- copper (Cu) (Fm3̄m, No. 225), Cl atom adsorption on the (100) surface, unreconstructed, with the step along [011], on the vicinal (9 -1 1) surface with terraces 11.4 Å wide, one Cl per 7.6 Å of step, with Cl at the step, bonded to 2 Cu of the step's edge and 2 Cu of the terrace: DFT (PBEsol) height relative to the unrelaxed step edge 1.60 Å, in-plane offset Δx from the unrelaxed step edge in the step-down direction -1.15 Å, shortest chlorine-copper distance 2.37 Å
- ruthenium (Ru) (P6₃/mmc, No. 194), solute element Mo at the (0001)-oriented free surface, unreconstructed, with the A step (close-packed, with a square microfacet), on the vicinal (01-19) surface with terraces 10.5 Å wide on average, between A and B steps in turn, one Mo per 8.1 Å of step, with Mo in place of a step-edge Ru atom: DFT (PBEsol) height relative to the unrelaxed step edge -0.17 Å, in-plane offset Δx from the unrelaxed step edge in the step-down direction 0.02 Å, shortest molybdenum-ruthenium distance 2.48 Å
- silver (Ag) (Fm3̄m, No. 225), S atom adsorption on the (111) surface, unreconstructed, with the A step (close-packed, with a square microfacet), on the vicinal (557) surface with terraces 14.1 Å wide, one S per 8.6 Å of step, with S at the step, in an hcp hollow, bonded to 2 Ag of the step's edge and 1 Ag of the terrace: DFT (PBEsol) height relative to the unrelaxed step edge 1.64 Å, in-plane offset Δx from the unrelaxed step edge in the step-down direction -0.75 Å, shortest sulfur-silver distance 2.39 Å
- nickel (Ni) (Fm3̄m, No. 225), solute element Cd at the (100)-oriented free surface, unreconstructed, with the step along [011], on the vicinal (9 -1 1) surface with terraces 11.0 Å wide, one Cd per 7.3 Å of step, with Cd in place of a top-layer Ni atom at the step's foot: DFT (PBEsol) height relative to the unrelaxed step edge -1.16 Å, in-plane offset Δx from the unrelaxed step edge in the step-down direction 1.54 Å, shortest cadmium-nickel distance 2.47 Å
- molybdenum (Mo) (Im3̄m, No. 229), solute element Co at the (110)-oriented free surface, unreconstructed, with the step along [1-11], on the vicinal (5 4 -1) surface with terraces 11.5 Å wide, one Co per 8.1 Å of step, with Co in place of a top-layer Mo atom at the step's foot: DFT (PBEsol) height relative to the unrelaxed step edge -2.31 Å, in-plane offset Δx from the unrelaxed step edge in the step-down direction 1.29 Å, shortest cobalt-molybdenum distance 2.60 Å
- platinum (Pt) (Fm3̄m, No. 225), S atom adsorption on the (111) surface, unreconstructed, with the A step (close-packed, with a square microfacet), on the vicinal (557) surface with terraces 13.6 Å wide, one S per 8.3 Å of step, with S at the step, bonded to 1 Pt of the step's edge: DFT (PBEsol) height relative to the unrelaxed step edge 1.73 Å, in-plane offset Δx from the unrelaxed step edge in the step-down direction 0.85 Å, shortest sulfur-platinum distance 2.10 Å